DFT results

Within PBE, Ca4YSbAs2 (space group I4/mcm) is found to have a calculated density of 3.88 g/cm³, an energy above the convex hull of competing phases of 65 meV atom⁻¹, a cohesive energy E<sub>c</sub> of 3.59 eV per atom and a total density of states (TDOS) at E<sub>F</sub> of 0.57 per eV per atom.

Within r2SCAN+rVV10, monoclinic Lu<sub>2</sub>O<sub>2</sub>(SeO<sub>3</sub>) (space group Cc, no. 9) is found to have a calculated density of 8.34 g/cm³, an energy above the convex hull of competing phases of 81 meV atom⁻¹ and a cohesive energy E<sub>c</sub> of 6.01 eV per atom.

Within r2SCAN+U, trigonal Bi<sub>3</sub>Ni<sub>2</sub>TaO<sub>9</sub> (space group P-3m1, no. 164) is found to have a calculated density of 9.43 g/cm³ and an energy above the convex hull of competing phases of 206 meV atom⁻¹.

Within r2SCAN+rVV10, tetragonal Ba<sub>2</sub>ZnF<sub>6</sub> (space group I4/mmm, no. 139) is found to have a calculated density of 5.67 g/cm³, an energy above the convex hull of competing phases of -6 meV atom⁻¹ and a cohesive energy E<sub>c</sub> of 4.99 eV per atom.

Within LDA, monoclinic dibismuth tetroxide (space group C2/c, no. 15) is found to have a calculated density of 9.67 g/cm³.

Within r2SCAN, Mg4Mn2As2Te3 (space group I-4m2) is found to have a calculated density of 3.98 g/cm³ and a cohesive energy E<sub>c</sub> of 3.16 eV per atom.

In the lab, PtBi2 (pyrite, Pa-3) shows a density of 13.526 g/cm³ (298 K). Within r2SCAN+rVV10, γ-platinum dibismuthide is found to have a calculated density of 13.05 g/cm³, an energy above the convex hull of competing phases of 51 meV atom⁻¹, a cohesive energy E<sub>c</sub> of 3.96 eV per atom and a total density of states (TDOS) at E<sub>F</sub> of 0.30 per eV per atom.

Within r2SCAN+U, cubic Ac<sub>2</sub>MnTcO<sub>6</sub> (space group Fm-3m, no. 225) is found to have a calculated density of 8.73 g/cm³.

ZrOTe (space group R-3m) was studied in r2SCAN+rVV10, where its calculated density equals 6.40 g/cm³, its energy above the convex hull of competing phases equals 125 meV atom⁻¹ and its cohesive energy E<sub>c</sub> equals 6.08 eV per atom.

YZn3 (space group Pnma) was studied in PBE, where its calculated density equals 6.39 g/cm³, its energy above the convex hull of competing phases equals -6 meV atom⁻¹, its cohesive energy E<sub>c</sub> equals 2.25 eV per atom and its total density of states (TDOS) at E<sub>F</sub> equals 0.47 per eV per atom.

Within r2SCAN, monoclinic KLi(N<sub>3</sub>)<sub>2</sub> (space group C2/m, no. 12) is found to have a calculated density of 1.84 g/cm³, an energy above the convex hull of competing phases of 72 meV atom⁻¹ and a cohesive energy E<sub>c</sub> of 4.03 eV per atom.

Within r2SCAN+rVV10, trigonal Li<sub>2</sub>MnTeO<sub>6</sub> (space group P-31c, no. 163) is found to have a calculated density of 4.80 g/cm³, an energy above the convex hull of competing phases of -36 meV atom⁻¹ and a cohesive energy E<sub>c</sub> of 4.50 eV per atom.

tetragonal BaHg<sub>2</sub>Sn<sub>2</sub> (space group I4/mmm, no. 139) was studied in r2SCAN, where its calculated density equals 8.56 g/cm³, its energy above the convex hull of competing phases equals 14 meV atom⁻¹, its cohesive energy E<sub>c</sub> equals 2.35 eV per atom and its total density of states (TDOS) at E<sub>F</sub> equals 0.22 per eV per atom.

rhombohedral Ba<sub>4</sub>Co<sub>2</sub>Ga<sub>2</sub>O<sub>11</sub> (space group R-3m, no. 166) was studied in r2SCAN+U, where its calculated density equals 6.05 g/cm³ and its energy above the convex hull of competing phases equals 76 meV atom⁻¹.

orthorhombic Tl<sub>3</sub>CaBr<sub>5</sub> (space group Pnma, no. 62) (NM calculation) was studied in r2SCAN+rVV10, where its calculated density equals 5.56 g/cm³ and its cohesive energy E<sub>c</sub> equals 3.18 eV per atom.

Within r2SCAN+rVV10, rhombohedral Cu<sub>2</sub>Cr<sub>5</sub>Se<sub>8</sub> (space group R-3m, no. 166) is found to have a calculated density of 5.85 g/cm³, a cohesive energy E<sub>c</sub> of 3.93 eV per atom and a total density of states (TDOS) at E<sub>F</sub> of 0.192 per eV per atom.

In experiments on KMnO4 (orthorhombic, Pnma), the density is 2.7 g/cm³ (298 K). orthorhombic permanganate of potash (space group Pnma, no. 62) (NM calculation) was studied in r2SCAN+U, where its calculated density equals 2.79 g/cm³.

orthorhombic Re<sub>2</sub>Rh<sub>2</sub>Ir (space group Cmcm, no. 63) was studied in r2SCAN, where its calculated density equals 18.19 g/cm³, its cohesive energy E<sub>c</sub> equals 6.84 eV per atom and its total density of states (TDOS) at E<sub>F</sub> equals 0.68 per eV per atom.

tetragonal BeNb<sub>4</sub>Te<sub>2</sub>Cl<sub>2</sub> (space group I4/mmm, no. 139) was studied in r2SCAN+rVV10, where its calculated density equals 5.65 g/cm³, its energy above the convex hull of competing phases equals 24 meV atom⁻¹, its cohesive energy E<sub>c</sub> equals 5.08 eV per atom and its total density of states (TDOS) at E<sub>F</sub> equals 0.35 per eV per atom.

Within r2SCAN, hexagonal Ca<sub>5</sub>Sn<sub>3</sub> (space group P6<sub>3</sub>/mcm, no. 193) is found to have a calculated density of 3.58 g/cm³, an energy above the convex hull of competing phases of 47 meV atom⁻¹, a cohesive energy E<sub>c</sub> of 3.24 eV per atom and a total density of states (TDOS) at E<sub>F</sub> of 0.76 per eV per atom.

Pd3S4Br2 (space group C2/m) was studied in optB86b-vdW, where its calculated density equals 5.29 g/cm³ and its energy above the convex hull of competing phases equals 27 meV atom⁻¹.

Ca5Ir3O12 (space group P-62m) was studied in r2SCAN+rVV10, where its calculated density equals 6.65 g/cm³, its energy above the convex hull of competing phases equals -29 meV atom⁻¹ and its cohesive energy E<sub>c</sub> equals 5.61 eV per atom.

cubic Ba<sub>2</sub>AuAs (space group Fm-3m, no. 225) was studied in PBE, where its calculated density equals 7.05 g/cm³ and its cohesive energy E<sub>c</sub> equals 3.42 eV per atom.

trigonal CsBi<sub>2</sub> (space group P-3m1, no. 164) (NM calculation) was studied in r2SCAN, where its calculated density equals 6.44 g/cm³, its cohesive energy E<sub>c</sub> equals 2.07 eV per atom and its total density of states (TDOS) at E<sub>F</sub> equals 0.687 per eV per atom.

Within rev-vdW-DF2, tetragonal Lu<sub>4</sub>O<sub>4</sub>TeSe (space group P4/mmm, no. 123) is found to have a calculated density of 9.29 g/cm³.

Within r2SCAN, VReCl6 (space group P-31m) is found to have a calculated density of 3.60 g/cm³, an energy above the convex hull of competing phases of 27 meV atom⁻¹ and a cohesive energy E<sub>c</sub> of 3.73 eV per atom.

Within r2SCAN+D3, MgSc2S4 (space group Fd-3m) is found to have a calculated density of 2.70 g/cm³ and an energy above the convex hull of competing phases of -3 meV atom⁻¹.

Within r2SCAN+rVV10, tetragonal Na<sub>4</sub>TiFe<sub>2</sub>As<sub>4</sub> (space group I-42m, no. 121) is found to have a calculated density of 3.98 g/cm³, an energy above the convex hull of competing phases of 65 meV atom⁻¹ and a cohesive energy E<sub>c</sub> of 3.37 eV per atom.

Within r2SCAN+U, NaFe11O16 (space group Cm) is found to have a calculated density of 4.82 g/cm³ and an energy above the convex hull of competing phases of 36 meV atom⁻¹.

Within PBE, monoclinic CsBiCl<sub>6</sub> (space group C2/c, no. 15) is found to have a calculated density of 3.25 g/cm³, an energy above the convex hull of competing phases of 92 meV atom⁻¹ and a cohesive energy E<sub>c</sub> of 2.47 eV per atom.

tetragonal CsFeF<sub>4</sub> (space group P4/mmm, no. 123) was studied in r2SCAN+U, where its calculated density equals 4.33 g/cm³ and its energy above the convex hull of competing phases equals -22 meV atom⁻¹.

In experiments on MnO (Fm-3m), the density is 5.37 g/cm³ (cubic, 298 K). Within r2SCAN+U+rVV10, rock-salt MnO (space group Fm-3m) is found to have a calculated density of 5.43 g/cm³ and an energy above the convex hull of competing phases of -110 meV atom⁻¹.